Simulation summary

[DD-PBE0 on HSE06 geometries] wurtzite ZnO in P63mc, Cu–N complex (Cu(Zn)–N(O)), charge -1, spin 1/2, about C3v symmetry, nucleus: Zn with 4 O at 1.95 to 1.99 Å, 3.22 Å from the atom with the most spin, mean of 6 alike: ⁶⁷Zn quadrupolar coupling constant CQ = -5.30 MHz, Voronoi spin population of the atom = 0.000 electrons
[harmonic transition-state theory on rev-vdW-DF2] reaction Al(iPr-amd)Cl* → AlCl* + iPr-amd* on Al/Cu-terminated η2-CuAl(001) (axes b < c < a), iPr-amd: N,N'-diisopropylacetamidinate (remark: this method missed its lab check on barriers; DFT didn't follow the whole path): log10(kf/s⁻¹) at 200 °C = -1.2, log10(kf/s⁻¹) at 300 °C = 1.5, log10(kf/s⁻¹) at 400 °C = 3.4, log10 of the reverse reaction rate per site in s⁻¹ at unit coverages and 300 °C = 3.4
[PBEsol] Cu on Rh(111)-supported pseudomorphic bilayer Co (one adatom) (remark: not checked against measurements; the adatom is metastable, as it's lower once it enters or rearranges the surface; the added element's arrangement is assumed): surface migration energy by the hopping mechanism, easiest direction = 0.080 eV
[r2SCAN ΔSCF on r2SCAN+rVV10 geometries] clean Ge(100)-p(2×2) surface with asymmetric dimers, P atom (in Cl2P; bonded to 2 Cl, and to Ge of the surface) of reacted PCl3 (split into Cl2P (on Ge) and Cl (on Ge)), θ = 0.78 nm⁻² (remark: not checked against measurements; other products may be lower): P 2p3/2 XPS shift due to initial-state effects, relative to P with 3 bonded Cl neighbors in PCl3 vapor = -1.06 eV
[PBEsol] Cu in Fm-3m, bismuth as a solute on the (100) face, stepped (9 -1 1) surface without reconstruction, 11.4 Å terraces, steps parallel to [011], one first-layer Cu at the bottom of the step replaced by Bi every 7.6 Å along the step (remark: the guest largely left this site as it relaxed): Δz above the unrelaxed step-edge atoms = -0.31 Å, lateral offset from the unrelaxed step edge toward the lower terrace = 2.04 Å, minimum Bi-Cu distance = 2.50 Å
[r2SCAN] ZrSiO4 in I41/amd, K on Si's site: d_min(K–O), q = -1 = 2.28 Å, off-centre displacement of the K atom at charge -1 = 0.96 Å, d_min(K–O), q = -2 = 2.19 Å, off-centre displacement of the K atom at charge -2 = 1.02 Å, d_min(K–O), q = -3 = 2.20 Å, off-centre displacement of the K atom at charge -3 = 1.07 Å
[rev-vdW-DF2] α-cristobalite SiO2(101) with 4.9 single silanols per nm², band of the O-H stretch of hydrogen-bonded OH bonded to Si (the higher in wavenumber of 2 such; one mode per cell) at the reacting site after the step Hf-O-H* + ZnEt2 → Hf-O-ZnEt* + C2H6 (earlier: HfCl4 binds at O-H and loses Cl as HCl, then H2O replaces the grafted group's Cl with OH, releasing HCl (three times)), 1.6 nm² cell (remark: such values missed their lab check in r2SCAN+rVV10; the product may have lower forms): harm. freq. = 3292 cm^-1
[r2SCAN] WSi2 in I4/mmm, W_Si antisite paired with an Si interstitial, most stable of the geometries considered: defect relaxation volume (300-site supercell) = 27.9 Å^3
[r2SCAN+rVV10] bare Si(100), with buckled dimers (p(2×2)), reaction HfCp(NMe2)3 → Hf(C5H5)(NMe2)2* + NMe2* (dissociative adsorption), 1.18 nm² cell: zero-point energy correction to the adsorption energy before reaction = 0.08 eV
[HSE06] 2H-AlN, Hf–vacancy complex (Hf(Al)–Vac(Al)), charge +1, spin 3/2, about Cs symmetry, nucleus: Al with 4 N at 1.87 to 1.89 Å, 1.89 Å from the atom with the most spin, mean of 2 alike (remark: the ground state is unsure; the isotropic part lacks core polarization): aluminum-27 A-tensor principal value closest to zero = -7.51 MHz, intermediate-magnitude principal value of the ²⁷Al hyperfine tensor = -8.82 MHz, largest-magnitude principal value of the ²⁷Al hyperfine tensor = -9.01 MHz
[DD-PBE0 on HSE06 geometries] monoclinic ZrO2 in P21/c, C on O's site next to Hf on Zr's site, charge -1, spin 1/2, on the O site with 4 Zr at a mean 2.21 Å, about C1 symmetry, nucleus: O with 1 Hf at 2.15 Å and 3 Zr at 2.19 to 2.26 Å, 2.69 Å from the atom with the most spin (remark: this charge is never the stable one): ¹⁷O isotropic hyperfine coupling constant = -8.77 MHz, ¹⁷O anisotropic hfi parameter (A∥ − a)/2 = -5.05 MHz, ¹⁷O quadrupole coupling constant = -0.68 MHz, Voronoi spin population of the atom = 0.032 electrons
[ωB97M-V/SMD//B3LYP-D4] aqueous oxidation of the Si-Si bond of Si(OH)-Si at a corner of a ten-atom cage cut from silicon and capped with H, as on a (111) face (a cluster model of silicon) by peracetic acid with HF, stepwise oxidation mechanism, with 3 additional explicit waters, etchant as a preformed complex at 1 M (remark: this method missed its lab check; the change with temperature is unreliable): largest free energy barrier at 80 °C measured from the reactants or any preceding minimum = 99.8 kJ mol⁻¹, log10 of the Eyring rate constant per bond (s⁻¹) at 80 °C and 1 M preassociated etchant = -1.9
[PBEsol] tetragonal (P42/nmc) HfO2 with Y on 3.12% of the cation sites and P on 3.12% of the cation sites, stress-free, one quasi-random Hf30YPO64 cell (remark: not checked against measurements; the tetragonal cell is distorted, and is tetragonal only on average; the cell is held, and may deform if free): mean optical dielectric constant = 5.06
[harmonic transition-state theory on rev-vdW-DF2] (CH3)2NNH2(ad) → CH3N(CH2)NH2(ad) + H(ad) on Cp/Ru(0001) (Cp precoverage 1.9 × 10¹⁴ cm⁻²), slab area 1.59 × 10⁻¹⁴ cm² per cell (remark: this method missed its lab check on clean surfaces' barriers; may be too fast, as any rise to the separated fragments isn't counted): log10(kf/s⁻¹) at 200 °C = 6.9, log10(kf/s⁻¹) at 300 °C = 7.9, log10(kf/s⁻¹) at 400 °C = 8.6
[RPBE//rev-vdW-DF2] cleavage of Ti(CH3)Cl3* into Ti(CH2)Cl3* + H* on an Al3Ti(110) slab terminated by Al and pre-covered by 7.1 CH3 per nm², slab area 1.4 × 10⁻¹⁴ cm² per cell (remark: an adsorbed state may be short-lived; the layer has a lower arrangement that the search missed; the layer rearranges into a higher form than its reference, and a lower one may exist; the search may have missed a lower arrangement of the layer; the layer is metastable; a lower path may have been missed; the reactant is unbound in this method, so this means little): intrinsic activation energy of the surface step, from the adsorbed reactant = 3.39 eV
[HSE06] CuAu-type In0.5Ga0.5As, Be replacing Ga (Be(Ga)), alloy with ordered site occupancies, energetically preferred defect structure taken separately for each charge (remark: not checked against measurements): ΔE^f (q = -1, EF = Ev, hydrostatic, ΔV/V0 = -1.5%) = -90 meV, ΔE^f (q = -1, EF = Ev, hydrostatic, ΔV/V0 = +1.5%) = 85 meV, strain-induced shift in formation energy under -2% in-plane biaxial strain on (001), q = -1, EF = E_VBM = -204 meV, strain-induced shift in formation energy under +2% in-plane biaxial strain on (001), q = -1, EF = E_VBM = 146 meV, formation energy at -1% strain under uniaxial stress along [100] (tetragonal axes) relative to the unstrained crystal, charge state -1, Fermi level at the valence band maximum = -87 meV, formation energy at +1% strain under uniaxial stress along [100] (tetragonal axes) relative to the unstrained crystal, charge state -1, Fermi level at the valence band maximum = 10 meV
[r2SCAN] monoclinic (P21/c) Hf0.25Zr0.75O2 with Mg on 3.12% of the cation sites and compensating vacancies on 1.56% of the O sites, stress-free, one quasi-random Zr24Hf7MgO63 cell (remark: not checked against measurements): energy referenced to the polar Pca21 structure = -52.4 meV per formula unit
[r2SCAN] V_O–H complex near the Si(001)/Si4O5N2 interface, at a depth of 0.6 Å in amorphous Si4O5N2 from interface 1 (remark: one site in one model; not checked against measurements): passivation reaction energy ΔEr (products minus reactants, H2 molecules as the atom reservoir, EF at mid-gap of Si) = -0.84 eV
[BEEF-vdW on rescaled rev-vdW-DF2 geometries] Ir substituting for one Si atom at a depth of 1.5 Å in Si-terminated IrSi(011), lattice constants ordered b < a < c (remark: the same calculation in rev-vdW-DF2 missed its lab check on pure metals; a whole plane shifted sideways, so it may depend on the slab's size; reference state: a whole plane shifted sideways, so it may depend on the slab's size): segregation energy relative to the equivalent site 4.5 Å below the surface (negative if this site is favored) = -0.53 eV
[r2SCAN+rVV10] hydroxylated (001) face of monoclinic-phase HfO2 with bridge-bonded OH at an areal density of 7.6 nm⁻², loss peak (mostly the O-H stretch of hydrogen-bonded OH bonded to two Hf) in the infrared difference spectrum (after less before, reacting groups only, field normal to the surface, 20 cm-1 line width) of the step O-H* + O-HfCl3* → (O)2HfCl2* + HCl (earlier: HfCl4 binds at O-H and loses Cl as HCl; one surface proton had also moved), computational cell 1.1 nm² in area (remark: such values missed their lab check in r2SCAN+rVV10; the product may have lower forms): harm. freq. = 3553 cm^-1
[RPBE//r2SCAN+rVV10] fluorinated rutile SnO2(110) surface with F coverage of 9.3 nm⁻², ligand transfer F* + Hacac → acac* + HF, which hands acac to a top Sn atom (originally bonded to 5 O and 1 F), periodic surface cell, 1.29 nm² in area (remark: not checked against measurements; its electronic state is in doubt; sensitive to the slab's thickness; the product has a lower form): energy of the separated products relative to the separated reactants = 0.86 eV
[HSE06 (relaxed in HSE06)] Cl_O defect in a-In-Ga-O (In/Ga = 2/1), nearest neighbors of the original O atom: Ga (1.85 Å), In (2.17 Å), In (2.18 Å), Ga (2.23 Å) (remark: a learned potential made the glass; not checked against measurements; one site in one model): Fermi level, counted upwards from the conduction band minimum, at which the ion takes two electrons and parts into a neutral O vacancy and a distant ion (charge +1) = 0.48 eV
[r2SCAN+rVV10//rev-vdW-DF2] the reaction Al(dmap)Cl2* → Al(dmap)Cl* + Cl* on Al/Cu-terminated θ-CuAl2(101), dmap: 1-dimethylamino-2-propoxide (remark: the same calculation in rev-vdW-DF2 missed its lab check): intrinsic activation energy of the surface step, from the adsorbed reactant = 0.39 eV, apparent activation energy relative to the gas-phase reactant = -1.55 eV
[harmonic transition-state theory on rev-vdW-DF2] SiH2Cl2* → SiHCl2* + H* step on RhSi(011) with Si termination, MnP prototype, axes b < a < c, and 8.8 Cl per nm² preadsorbed, slab area 1.58 × 10⁻¹⁴ cm² per cell (remark: this method missed its lab check on clean surfaces' barriers; the layer rearranges into a higher form than its reference, and a lower one may exist; an adsorbed state may be short-lived): log10 of the reverse reaction rate per site in s⁻¹ at unit coverages and 300 °C = 2.2